{"formula": "K2ScSbTe3S", "sg": "Pm", "case": "uniaxial strain ε = -1.2% along [001]", "xc": "DFT (r2SCAN)", "lowest optical phonon frequency at Γ (imaginary shown as negative) [cm^-1]": 49.11, "orientationally averaged electronic relative permittivity εr,∞": 8.364, "orientationally averaged refractive index in the long-wavelength limit": 2.892}
{"formula": "In2GaBi3", "sg": "Cm", "xc": "PET-OMAD-S (machine-learned potential)", "polycrystalline shear modulus in the Voigt-Reuss-Hill approximation [GPa]": 11.32, "isotropic Young's modulus in the Voigt–Reuss–Hill (VRH) scheme [GPa]": 31.45, "Poisson's ratio (Voigt–Reuss–Hill average)": 0.390, "polycrystalline longitudinal elastic wave velocity vl [km s⁻¹]": 2.608, "speed of sound (shear waves, polycrystal) [km s⁻¹]": 1.109, "Debye temperature ΘD from the average sound velocity [K]": 123.1}
{"formula": "LaCu4In2", "sg": "I4/mmm", "xc": "PET-MAD-S 1.6 (machine-learned potential)", "remark": "doubtful: the cell is unstable against strain in DFT", "elastic tensor component C11 [GPa]": 179.5, "elastic tensor component C12 [GPa]": 38.76, "elastic tensor component C13 [GPa]": 49.69, "elastic tensor component C33 [GPa]": 146.4, "elastic tensor component C44 [GPa]": -73.28}
{"formula": "ReSeTe", "sg": "P3m1", "xc": "rVV10", "remark": "without LO-TO splitting", "highest Γ-point phonon frequency [cm^-1]": 219}
{"formula": "Mo4ZnSiC2", "sg": "P-6m2", "case": "with the lattice vectors of Mo4ZnGaC2", "xc": "DFT (r2SCAN)", "room-temperature resistivity [μΩ cm]": 50}
{"formula": "Si3GeS4Se4", "sg": "Imm2", "xc": "HSE06+D3(BJ)", "electron band mass [m0]": 0.33}
{"formula": "Ga2Al3P4As", "sg": "Imm2", "case": "(010)-plane biaxial strain: -1.2%", "xc": "DFT (r2SCAN)", "distance from As to its farthest first-shell neighbor [Å]": 2.423, "strain along the (010) plane normal [%]": 0.709}
{"formula": "SiSn", "sg": "P63mc", "case": "(0001)-plane biaxial strain: +1%", "xc": "DFT (PBEsol)", "remark": "without LO-TO splitting", "highest Γ-point phonon frequency [cm^-1]": 343}
{"formula": "Sr2N2Cl", "sg": "C2/c", "xc": "DFT (r2SCAN)", "minimum distance from N to its nearest neighbors [Å]": 1.314, "distance from N to its farthest first-shell neighbor [Å]": 1.314}
{"formula": "TaNbMo2", "sg": "Fm-3m", "xc": "DFT (r2SCAN)", "total EPC strength λ": 0.275, "electron MFP at 300 K [nm]": 15.62}
{"formula": "W3Rh5", "sg": "Amm2", "case": "at 3 GPa", "xc": "v2-sregTM", "electronic DOS in a window of about ±0.2 eV centered on the Fermi energy [states/eV per atom]": 0.790}
{"formula": "TaTiSiC3", "sg": "P3m1", "xc": "DFT (r2SCAN)", "remark": "without LO-TO splitting", "highest Γ-point phonon frequency [cm^-1]": 765}
{"formula": "ScTiPtGa", "sg": "P4mm", "xc": "DFT (r2SCAN)", "electronic DOS in a window of about ±0.2 eV centered on the Fermi energy [states/eV per atom]": 0.774, "average band velocity magnitude at EF [10⁵ m/s]": 2.702, "Drude plasma energy ħω_p averaged over directions [eV]": 3.473, "basal-plane Drude plasma energy ħω_p [eV]": 2.832, "unscreened plasma frequency along c [eV]": 4.488, "bulk resistivity × MFP, directional mean [10⁻¹⁶ Ω m²]": 15.08}
{"formula": "Ba2SSe", "sg": "R3m", "case": "with the lattice vectors of Sr2SSe", "xc": "DFT (PBEsol)", "theoretical Eg [eV]": 1.6}
{"formula": "Lu4O", "sg": "Pm-3m", "xc": "DFT (PBEsol)", "bulk modulus B [GPa]": 74}
{"formula": "NiTe2", "sg": "Pnnm", "xc": "DFT (r2SCAN)", "remark": "without LO-TO splitting", "highest Γ-point phonon frequency [cm^-1]": 192}
{"formula": "Cu4Al", "sg": "Cmmm", "xc": "GAM", "cell volume per atom [A^3/atom]": 15}
{"formula": "NbC", "sg": "P-6m2", "xc": "GW (G0W0 from PBEsol)", "electronic DOS in a window of about ±0.2 eV centered on the Fermi energy [states/eV per atom]": 0.844, "average band velocity magnitude at EF [10⁵ m/s]": 3.478}
{"formula": "stannite Cu2MnSnSe4", "sg": "I-42m", "case": "+2% biaxial strain in the (001) plane, other dimensions held", "xc": "DFT (r2SCAN)", "lowest optical phonon frequency at Γ (imaginary shown as negative) [cm^-1]": 58.70}
{"formula": "InAl2B2N5", "sg": "Imm2", "case": "+3% strain along [001], no Poisson relaxation", "xc": "SOGGA11", "total energy per atom referenced to zero strain [meV per atom]": 10.77, "σ (uniaxial, tension positive) [GPa]": 12.77}
{"formula": "Ca2PCl", "sg": "R-3m", "xc": "HSE06@PBE", "theoretical Eg [eV]": 2.3}
{"formula": "YAlN2", "sg": "P3m1", "xc": "DFT (PBEsol)", "total (electronic + ionic) dielectric constant": 12}
{"formula": "HfTaWMo", "sg": "Pm", "xc": "DFT-LDA", "cell volume per atom [A^3/atom]": 17}
{"formula": "AlInAsBi", "sg": "Pmm2", "case": "with the lattice vectors of AlInSbBi", "xc": "DFT (PBEsol)", "lowest optical phonon frequency at Γ (imaginary shown as negative) [cm^-1]": 50.85}